Relaxed structures from a DFT study of RuH2 adsorbed on Al/Ru-terminated RuAl(110)

They can include metastable forms and reference structures, such as a clean host or a free molecule. Learned potentials proposed many of the starting structures, and made any amorphous part.

A slab (Al32H2Ru33), relaxed in rev-vdW-DF2 with the first 32 atoms held:
67
Lattice="10.3674 0 0 -3.4558 9.7744 0 0 0 22.5" pbc="T T F"
Ru 0.864 1.222 6
Al 3.456 1.222 6
Ru 6.048 1.222 6
Al 8.639 1.222 6
Al 0 3.665 6
Ru 2.592 3.665 6
Al 5.184 3.665 6
Ru 7.776 3.665 6
Ru -0.864 6.109 6
Al 1.728 6.109 6
Ru 4.32 6.109 6
Al 6.912 6.109 6
Al -1.728 8.553 6
Ru 0.864 8.553 6
Al 3.456 8.553 6
Ru 6.048 8.553 6
Al 0 0 8.116
Ru 2.592 0 8.116
Al 5.184 0 8.116
Ru 7.776 0 8.116
Ru -0.864 2.444 8.116
Al 1.728 2.444 8.116
Ru 4.32 2.444 8.116
Al 6.912 2.444 8.116
Al -1.728 4.887 8.116
Ru 0.864 4.887 8.116
Al 3.456 4.887 8.116
Ru 6.048 4.887 8.116
Ru -2.592 7.331 8.116
Al 0 7.331 8.116
Ru 2.592 7.331 8.116
Al 5.184 7.331 8.116
Al 5.223 3.722 10.133
Al -1.768 8.496 10.133
Al 3.455 1.222 10.177
Al 8.639 1.222 10.214
Al 0.01 3.658 10.202
Ru 7.792 3.664 10.206
Ru -0.858 6.094 10.206
Al 1.728 6.109 10.214
Ru 4.313 6.124 10.206
Al 6.912 6.109 10.232
Al 3.445 8.56 10.202
Ru 6.031 8.554 10.206
Ru 0.887 1.208 10.267
Ru 6.025 1.235 10.267
Ru 2.612 3.648 10.267
Ru 0.844 8.57 10.267
Ru 4.383 2.533 12.275
Ru 9.488 2.482 12.3
Ru 6.021 4.85 12.315
Ru 0.823 4.889 12.3
Ru 2.632 7.33 12.3
Ru -2.566 7.369 12.315
Ru -0.927 9.685 12.276
Ru 4.334 9.737 12.3
Al 10.317 0.016 12.353
Al 6.962 2.428 12.353
Al 1.678 2.479 12.431
Al 3.424 4.93 12.353
Al 8.593 4.92 12.351
Al 0.031 7.289 12.353
Al 5.229 7.299 12.351
Al 1.776 9.74 12.431
Ru 3.452 1.224 13.972
H 4.122 0.748 15.384
H 2.765 1.707 15.373

A slab (Al32H2Ru33, net moment 1.1 μB), relaxed in rev-vdW-DF2 with the first 32 atoms held:
67
Lattice="10.3674 0 0 -3.4558 9.7744 0 0 0 22.5" pbc="T T F"
Ru 0.864 1.222 6
Al 3.456 1.222 6
Ru 6.048 1.222 6
Al 8.639 1.222 6
Al 0 3.665 6
Ru 2.592 3.665 6
Al 5.184 3.665 6
Ru 7.776 3.665 6
Ru -0.864 6.109 6
Al 1.728 6.109 6
Ru 4.32 6.109 6
Al 6.912 6.109 6
Al -1.728 8.553 6
Ru 0.864 8.553 6
Al 3.456 8.553 6
Ru 6.048 8.553 6
Al 0 0 8.116
Ru 2.592 0 8.116
Al 5.184 0 8.116
Ru 7.776 0 8.116
Ru -0.864 2.444 8.116
Al 1.728 2.444 8.116
Ru 4.32 2.444 8.116
Al 6.912 2.444 8.116
Al -1.728 4.887 8.116
Ru 0.864 4.887 8.116
Al 3.456 4.887 8.116
Ru 6.048 4.887 8.116
Ru -2.592 7.331 8.116
Al 0 7.331 8.116
Ru 2.592 7.331 8.116
Al 5.184 7.331 8.116
Ru 0.864 1.222 10.234
Al 3.448 1.214 10.229
Ru 6.048 1.222 10.223
Al 8.647 1.229 10.229
Al -0.005 3.656 10.23
Ru 2.599 3.676 10.198
Al 5.192 3.667 10.204
Ru 7.78 3.662 10.205
Ru -0.864 6.109 10.224
Al 1.726 6.117 10.203
Ru 4.32 6.109 10.204
Al 6.913 6.101 10.204
Ru 6.041 8.542 10.198
Al -1.723 8.562 10.23
Ru 0.86 8.556 10.205
Al 3.448 8.552 10.204
Ru 4.393 2.447 12.288
Al 6.969 2.47 12.345
Al 1.82 2.578 12.32
Al 8.635 4.822 12.345
Al 3.459 4.891 12.33
Ru 6.035 4.897 12.298
Ru 0.843 4.959 12.288
Ru 2.605 7.321 12.298
Al 5.181 7.327 12.33
Ru 7.797 7.259 12.288
Al 0.005 7.396 12.345
Al 6.818 9.641 12.319
Al 1.671 9.748 12.345
Ru 4.246 9.771 12.289
Ru 2.55 0.032 12.435
Ru -0.823 2.412 12.435
Ru 0.865 1.22 14.065
H 2.356 0.175 14.177
H -0.624 2.266 14.175

A slab (Al32H2Ru33), relaxed in rev-vdW-DF2 with the first 32 atoms held:
67
Lattice="10.3674 0 0 -3.4558 9.7744 0 0 0 22.5" pbc="T T F"
Ru 0.864 1.222 6
Al 3.456 1.222 6
Ru 6.048 1.222 6
Al 8.639 1.222 6
Al 0 3.665 6
Ru 2.592 3.665 6
Al 5.184 3.665 6
Ru 7.776 3.665 6
Ru -0.864 6.109 6
Al 1.728 6.109 6
Ru 4.32 6.109 6
Al 6.912 6.109 6
Al -1.728 8.553 6
Ru 0.864 8.553 6
Al 3.456 8.553 6
Ru 6.048 8.553 6
Al 0 0 8.116
Ru 2.592 0 8.116
Al 5.184 0 8.116
Ru 7.776 0 8.116
Ru -0.864 2.444 8.116
Al 1.728 2.444 8.116
Ru 4.32 2.444 8.116
Al 6.912 2.444 8.116
Al -1.728 4.887 8.116
Ru 0.864 4.887 8.116
Al 3.456 4.887 8.116
Ru 6.048 4.887 8.116
Ru -2.592 7.331 8.116
Al 0 7.331 8.116
Ru 2.592 7.331 8.116
Al 5.184 7.331 8.116
Ru 0.866 1.237 10.189
Al 3.458 1.224 10.217
Ru 6.052 1.215 10.225
Al 8.625 1.219 10.238
Al -0.002 3.673 10.211
Ru 2.591 3.667 10.203
Al 5.189 3.659 10.219
Ru 7.779 3.669 10.213
Ru -0.866 6.113 10.207
Al 1.723 6.115 10.197
Ru 4.31 6.099 10.193
Al 6.912 6.112 10.207
Ru 0.856 8.55 10.209
Al -1.732 8.555 10.211
Al 3.448 8.553 10.237
Ru 6.047 8.553 10.242
Al 5.16 0.035 12.312
Al 0.036 0.156 12.307
Al 6.892 2.433 12.344
Al 1.72 2.461 12.334
Ru 4.297 2.461 12.311
Ru 9.476 2.517 12.298
Al -1.708 4.946 12.344
Ru 0.891 4.91 12.287
Al 3.468 4.882 12.328
Ru 6.084 4.885 12.295
Al 5.039 7.242 12.304
Al -0.066 7.325 12.331
Ru 2.5 7.326 12.342
Ru -0.858 9.77 12.296
Ru 7.706 7.383 12.382
Ru 4.349 9.77 12.46
H 3.095 8.778 13.3
H 8.615 0.024 14.006
Ru 6.285 8.364 14.034

A slab (Al32H2Ru33, net moment 1 μB), relaxed in rev-vdW-DF2 with the first 32 atoms held:
67
Lattice="10.3674 0 0 -3.4558 9.7744 0 0 0 22.5" pbc="T T F"
Ru 0.864 1.222 6
Al 3.456 1.222 6
Ru 6.048 1.222 6
Al 8.639 1.222 6
Al 0 3.665 6
Ru 2.592 3.665 6
Al 5.184 3.665 6
Ru 7.776 3.665 6
Ru -0.864 6.109 6
Al 1.728 6.109 6
Ru 4.32 6.109 6
Al 6.912 6.109 6
Al -1.728 8.553 6
Ru 0.864 8.553 6
Al 3.456 8.553 6
Ru 6.048 8.553 6
Al 0 0 8.116
Ru 2.592 0 8.116
Al 5.184 0 8.116
Ru 7.776 0 8.116
Ru -0.864 2.444 8.116
Al 1.728 2.444 8.116
Ru 4.32 2.444 8.116
Al 6.912 2.444 8.116
Al -1.728 4.887 8.116
Ru 0.864 4.887 8.116
Al 3.456 4.887 8.116
Ru 6.048 4.887 8.116
Ru -2.592 7.331 8.116
Al 0 7.331 8.116
Ru 2.592 7.331 8.116
Al 5.184 7.331 8.116
Al 3.419 1.169 10.111
Al 6.949 6.161 10.111
Ru 0.848 1.22 10.215
Al 8.618 1.236 10.175
Al 0 3.665 10.222
Al 5.184 3.665 10.233
Ru -0.848 6.111 10.215
Al 1.75 6.094 10.175
Ru 0.868 8.537 10.215
Al -1.728 8.552 10.215
Al 3.456 8.552 10.221
Ru 6.045 8.568 10.215
Ru 6.004 1.247 10.279
Ru 2.631 3.632 10.278
Ru 7.738 3.698 10.279
Ru 4.364 6.083 10.278
Ru 2.623 0.042 12.288
Ru 7.83 0.073 12.293
Ru 4.146 2.198 12.34
Ru 9.451 2.366 12.293
Ru 0.918 4.963 12.293
Ru 6.223 5.131 12.34
Ru 2.539 7.256 12.292
Ru 7.746 7.287 12.288
Al 1.591 2.496 12.368
Al 6.878 2.467 12.423
Al -1.589 4.834 12.368
Al 3.493 4.862 12.423
Al -0.062 7.375 12.365
Al 5.09 7.441 12.368
Al -3.392 9.729 12.365
Al 1.823 9.662 12.368
Ru 5.186 3.664 13.95
H 4.116 2.161 14.119
H 6.256 5.166 14.119

A slab (Al32H2Ru33), relaxed in rev-vdW-DF2 with the first 32 atoms held:
67
Lattice="10.3674 0 0 -3.4558 9.7744 0 0 0 22.5" pbc="T T F"
Ru 0.864 1.222 6
Al 3.456 1.222 6
Ru 6.048 1.222 6
Al 8.639 1.222 6
Al 0 3.665 6
Ru 2.592 3.665 6
Al 5.184 3.665 6
Ru 7.776 3.665 6
Ru -0.864 6.109 6
Al 1.728 6.109 6
Ru 4.32 6.109 6
Al 6.912 6.109 6
Al -1.728 8.553 6
Ru 0.864 8.553 6
Al 3.456 8.553 6
Ru 6.048 8.553 6
Al 0 0 8.116
Ru 2.592 0 8.116
Al 5.184 0 8.116
Ru 7.776 0 8.116
Ru -0.864 2.444 8.116
Al 1.728 2.444 8.116
Ru 4.32 2.444 8.116
Al 6.912 2.444 8.116
Al -1.728 4.887 8.116
Ru 0.864 4.887 8.116
Al 3.456 4.887 8.116
Ru 6.048 4.887 8.116
Ru -2.592 7.331 8.116
Al 0 7.331 8.116
Ru 2.592 7.331 8.116
Al 5.184 7.331 8.116
Al 3.442 1.176 10.126
Ru 0.868 1.242 10.244
Ru 6.046 1.238 10.22
Al 8.647 1.216 10.198
Al 0.002 3.68 10.227
Al 5.193 3.691 10.236
Ru 7.771 3.659 10.226
Ru -0.872 6.111 10.227
Al 1.717 6.103 10.197
Ru 4.33 6.131 10.188
Al 6.91 6.098 10.223
Ru 0.872 8.544 10.204
Al -1.728 8.553 10.223
Al 3.463 8.57 10.213
Ru 6.057 8.557 10.211
Ru 2.598 3.622 10.251
Al 3.38 5.052 12.208
Ru 7.828 0.013 12.306
Ru 2.636 0.083 12.274
Ru 4.256 2.32 12.288
Al 6.9 2.437 12.345
Ru 9.485 2.418 12.294
Ru 0.82 4.961 12.317
Al 5.153 7.331 12.335
Ru 7.736 7.309 12.304
Ru 2.529 7.384 12.285
Al 1.796 9.763 12.342
Al 8.6 4.866 12.36
Al -0.065 7.399 12.355
Al -3.396 9.762 12.363
Ru 5.992 4.843 12.45
Al 1.671 2.554 12.558
Ru 3.793 3.655 14.056
H 5.416 4.476 14.128
H 2.351 2.857 14.47
